First-principles data

Within r2SCAN-D4//ωB97X-D3(BJ), the gas-phase ion-pair formation e⁻ + Fe(allyl) → Fe⁺ + allyl⁻ + e⁻ (remark: not checked against measurements; a ground state's spin is unsure) is found to have a thermodynamic threshold energy at 0 K of 9.10 eV.
Within B2GP-PLYP-D3(BJ)//ωB97X-D3(BJ), the dissociative attachment process e + ReCl₂ → Cl + ReCl⁻ in the gas phase (remark: not checked against measurements) is found to have a thermodynamic threshold energy at 0 K of 2.84 eV.